Simulation summary

Q: What does r²SCAN+rVV10//rev-vdW-DF2 give for Si₃H₈ on CH₃-covered, Si-terminated NbSi₂(101̄2) (CH₃ coverage 7.8 nm⁻²) (1.53 nm² cell) (remark: the same calculation in rev-vdW-DF2 missed its lab check on clean surfaces; the surface itself rearranges; it may split as it lands; may include a further rebuilding of the surface)?
A: The adsorption energy E_ads (negative = bound) is -0.41 eV.

Q: What does RPBE//rev-vdW-DF2 give for Al(C₂H₅)F₂* on Al-terminated D0₂₃ (tI16) ZrAl₃(110) (remark: the same calculation in rev-vdW-DF2 missed its lab check)?
A: The adsorption energy E_ads (negative = bound) is -1.29 eV and the formation energy (reference phases: Al(s), CH₄(g), HF(g), H₂(g)) is -2.24 eV.

Q: What does optB88-vdW//rev-vdW-DF2 give for adsorbed SiH₃CH₃ on CoSi(100) (mixed Co/Si termination, CH₃ precoverage 6.8 nm⁻²) (1.17 nm² cell) (remark: the same calculation in rev-vdW-DF2 missed its lab check on clean surfaces)?
A: The adsorption energy E_ads (negative = bound) is -0.45 eV.

Q: What does RPBE//rev-vdW-DF2 give for CH₃CH₂CH₂CH₃ on the (101) face of Al/Cu-terminated θ-CuAl₂ (remark: the same calculation in rev-vdW-DF2 missed its lab check)?
A: The adsorption energy E_ads (negative = bound) is 0.18 eV and the formation energy w.r.t. CH₄(g) + H₂(g) is 2.56 eV.

Q: What does rev-vdW-DF2 give for Rh(acac)(cod) adsorbed on Rh(211) precovered with 11.2 B per nm² (1.78 nm² cell, acac: acetylacetonate, cod: 1,5-cyclooctadiene) (remark: this method missed its lab check on clean surfaces; the surface itself rearranges)?
A: The adsorption energy E_ads (negative = bound) is -2.99 eV.

Task: estimate the optB88-vdW//rev-vdW-DF2 result for Ir(EtCp)(chd) adsorbed on Ir(100) (chd: 1,3-cyclohexadiene) (remark: the same calculation in rev-vdW-DF2 missed its lab check; an adsorbed state has a lower form, perhaps behind a barrier).
Answer: adsorption energy E_ads (negative = bound) -1.70 eV and formation energy relative to Ir(s), CH₄(g) and H₂(g) 12.50 eV

Q: What does r²SCAN+rVV10 give for O₃ on copper (100) covered by half a monolayer of Cl in fourfold hollow sites (c(2×2) overlayer) (coverage 0.99 per nm², intact) (remark: not checked against measurements; at best metastable, as a reacted form is lower in r2SCAN+rVV10; a bond of the surface opens)?
A: The adsorption energy (negative if bound) is -0.68 eV.

Q: What does r²SCAN+rVV10//rev-vdW-DF2 give for CH3CH2OH adsorbed on Ru(0001) precovered with 3.1 Me-amd per nm² (1.59 nm² cell, Me-amd: N,N'-dimethylacetamidinate) (remark: the same calculation in rev-vdW-DF2 missed its lab check on clean surfaces)?
A: The adsorption energy E_ads (negative = bound) is -0.59 eV.

Task: estimate the RPBE-D3//r²SCAN+rVV10 result for NF₃* on β-Ga₂O₃(010) fluorinated with 2.9 on-top and 8.7 bridging F per nm² (coverage 0.73 per nm², intact) (remark: not checked against measurements; the surface is metastable, as it has a lower form).
Answer: adsorption energy (negative if bound) -0.10 eV

Q: What does r²SCAN+rVV10//rev-vdW-DF2 give for HN(CH₃)₂ surface species on a Ni₂Al₃(101̄1) slab with aluminum termination (remark: the same calculation in rev-vdW-DF2 missed its lab check)?
A: The adsorption energy E_ads (negative = bound) is -1.43 eV and the formation energy relative to CH₄(g), NH₃(g) and H₂(g) is 0.68 eV.

Task: estimate the optB88-vdW//rev-vdW-DF2 result for adsorbed SiH(CH₃)₃ on Mo(110) with preadsorbed Si at 10.7 atoms/nm² (1.12 nm² cell) (remark: the same calculation in rev-vdW-DF2 missed its lab check on clean surfaces).
Answer: adsorption energy E_ads (negative = bound) -0.57 eV

Q: What does ωB97M-V//r²SCAN+rVV10 give for aniline adsorbed on GaN(0001), with three F for every four top Ga atoms (coverage 0.95 per nm², intact) (remark: not checked against measurements; the slab has an unscreened polarization field; a bond of the surface opens)?
A: The adsorption energy (negative if bound) is -3.20 eV.